Calculated properties

Calculations on CuCd4As3 (P-6m2, hexagonal) (at 0.5 gigapascals) with GGA-PBEsol yield a mean density of states in a window of roughly ±0.2 eV centred on E_F of 0.333 states/eV per atom.
With GGA-PBEsol, we obtain for Sc2Pd3Al3 (P-4m2, tetragonal) ((001)-plane biaxial strain: +2.25%) a mean density of states in a window of roughly ±0.2 eV centred on E_F of 0.778 states/eV per atom, a total energy per atom referenced to zero strain of 6.830 meV/atom and an average in-plane stress (tensile positive) of 2.669 GPa.
With SCAN, we obtain for VSnS4 (Cmmm) (at 3 GPa) a mean density of states in a window of roughly ±0.2 eV centred on E_F of 0.253 states/eV per atom, a spin polarization ratio near the Fermi energy of 68.22 % and a maximum atom-resolved spin moment of 1.300 μB.
Calculations on SbFeCTe (Pmn21, orthorhombic) (same cell size and shape as RuFeCTe) with GGA-PBEsol yield a mean density of states in a window of roughly ±0.2 eV centred on E_F of 0.492 states/eV per atom and a maximum atom-resolved spin moment of 0.280 μB.
With GGA-PBE, we obtain for PbSi2CGe2 (P3m1) (remark: doubtful: the cells may differ in a second way, such as a distortion that only some of them made, so their differences needn't come from the stated change) a mean density of states in a window of roughly ±0.2 eV centred on E_F of 0.288 states/eV per atom.
With r²SCAN, we obtain for hcp In a mean density of states in a window of roughly ±0.2 eV centred on E_F of 0.441 states/eV per atom and a Fermi velocity averaged over the Fermi surface of 14.71 10⁵ m/s.
With GGA-PBE, we obtain for Nb2Se5 (I4/mmm) a mean density of states in a window of roughly ±0.2 eV centred on E_F of 0.543 states/eV per atom.
Calculations on PbSiCSn (P3m1, trigonal) with LDA (remark: doubtful) yield a mean density of states in a window of roughly ±0.2 eV centred on E_F of 0.309 states/eV per atom.
With r2SCAN+rVV10, we obtain for WBiI (P-6m2) a mean density of states in a window of roughly ±0.2 eV centred on E_F of 0.933 states/eV per atom.
Calculations on ZrSi (Cmmm, orthorhombic) with GGA-PBEsol yield a mean density of states in a window of roughly ±0.2 eV centred on E_F of 0.445 states/eV per atom and a Fermi velocity averaged over the Fermi surface of 5.220 10⁵ m/s.
With GGA-PBEsol, we obtain for CoRh (P-6m2, hexagonal) a mean density of states in a window of roughly ±0.2 eV centred on E_F of 1.170 states/eV per atom, a Fermi velocity averaged over the Fermi surface of 3.426 10⁵ m/s, a spin polarization ratio near the Fermi energy of -13.13 % and a maximum atom-resolved spin moment of 1.925 μB.
Calculations on WHfS4 (P-6m2, hexagonal) with rev-vdW-DF2 yield a mean density of states in a window of roughly ±0.2 eV centred on E_F of 0.222 states/eV per atom.
With GGA-PBEsol, we obtain for a two-dimensional (2D) nanosheet of NbSeTe (same cell size and shape as ReSeTe) a mean density of states in a window of roughly ±0.2 eV centred on E_F of 0.683 states/eV per atom.
Calculations on Sr2HfNbO6 (P4/mmm, tetragonal) (+2.25% uniaxial deformation along [001]) with GGA-PBE yield a mean density of states in a window of roughly ±0.2 eV centred on E_F of 0.280 states/eV per atom, a total energy per atom referenced to zero strain of 5.968 meV/atom and an axial stress under uniaxial loading (tensile positive) of 6.192 GPa.
With GGA-PBEsol, we obtain for Hf2Zr2C3N (R3m, rhombohedral) a mean density of states in a window of roughly ±0.2 eV centred on E_F of 0.160 states/eV per atom.
With r²SCAN, we obtain for HfFe2 (Fd-3m) a mean density of states in a window of roughly ±0.2 eV centred on E_F of 0.469 states/eV per atom, a spin polarization ratio near the Fermi energy of -2.69 %, a G_VRH of 97.40 GPa, a Young's modulus (Voigt–Reuss–Hill average) of 241.4 GPa, an elastic stiffness constant C11 of 262.4 GPa and an elastic stiffness constant C12 of 100.3 GPa.
Calculations on Hf2N (P42/mnm, tetragonal) (+2.25% biaxial strain parallel to (001), zero out-of-plane strain) with GGA-PBE yield a mean density of states in a window of roughly ±0.2 eV centred on E_F of 0.419 states/eV per atom.
With vdW-DF-C09, we obtain for NbTiGe2 (Cmmm, orthorhombic) a mean density of states in a window of roughly ±0.2 eV centred on E_F of 0.523 states/eV per atom and a Fermi velocity averaged over the Fermi surface of 4.095 10⁵ m/s.
With r²SCAN, we obtain for LiPd2Sb (Fm-3m, cubic) a mean density of states in a window of roughly ±0.2 eV centred on E_F of 0.382 states/eV per atom and a Fermi velocity averaged over the Fermi surface of 8.581 10⁵ m/s.
With GGA-PBEsol, we obtain for NiMo (P-6m2, hexagonal) (same cell size and shape as NiFe) (remark: doubtful) a mean density of states in a window of roughly ±0.2 eV centred on E_F of 0.714 states/eV per atom.
Calculations on CdSnSTe (R3m) with GGA-PBEsol yield a mean density of states in a window of roughly ±0.2 eV centred on E_F of 0.134 states/eV per atom.
With LDA, we obtain for CoB (Pnma, orthorhombic) (remark: doubtful) a mean density of states in a window of roughly ±0.2 eV centred on E_F of 0.159 states/eV per atom.
Calculations on NbRu2Al (P4/mmm) with GGA-PBE yield a mean density of states in a window of roughly ±0.2 eV centred on E_F of 0.303 states/eV per atom and a Fermi velocity averaged over the Fermi surface of 4.540 10⁵ m/s.
Calculations on In2Ga2NSb3 (R3m, rhombohedral) with GGA-PBEsol yield a mean density of states in a window of roughly ±0.2 eV centred on E_F of 0.166 states/eV per atom.
With LDA (VWN), we obtain for HgIn (R-3m) (-1.2% biaxial strain in the (0001) plane) a mean density of states in a window of roughly ±0.2 eV centred on E_F of 0.409 states/eV per atom and a Fermi velocity averaged over the Fermi surface of 12.54 10⁵ m/s.
With r²SCAN, we obtain for HfZrWMo3 (R3m, rhombohedral) (+3% biaxial strain parallel to (0001), zero out-of-plane strain) a mean density of states in a window of roughly ±0.2 eV centred on E_F of 0.483 states/eV per atom.
Calculations on PdSe (F-43m, cubic) with GGA-PBEsol yield a mean density of states in a window of roughly ±0.2 eV centred on E_F of 0.872 states/eV per atom, a Fermi velocity averaged over the Fermi surface of 6.421 10⁵ m/s and an energy difference ΔE with respect to the P42/m phase of 253.0 meV/atom.
Calculations on InAlB2N4 (P-6m2, hexagonal) with LDA (remark: doubtful) yield a mean density of states in a window of roughly ±0.2 eV centred on E_F of 0.089 states/eV per atom.
With r²SCAN, we obtain for AgAs2 (Pnnm, orthorhombic) a mean density of states in a window of roughly ±0.2 eV centred on E_F of 0.236 states/eV per atom.
With PW91, we obtain for SrTiSi2 (Pmc21, orthorhombic) (at 8 gigapascals) a mean density of states in a window of roughly ±0.2 eV centred on E_F of 0.721 states/eV per atom.
With GGA-PBEsol, we obtain for CoHgAsBr (P3m1, trigonal) (remark: doubtful) a mean density of states in a window of roughly ±0.2 eV centred on E_F of 0.402 states/eV per atom.
With GGA-PBEsol, we obtain for Co2NiCu2Al5 (P4mm, tetragonal) a mean density of states in a window of roughly ±0.2 eV centred on E_F of 0.372 states/eV per atom, a spin polarization ratio near the Fermi energy of 11.95 % and a maximum atom-resolved spin moment of 0.416 μB.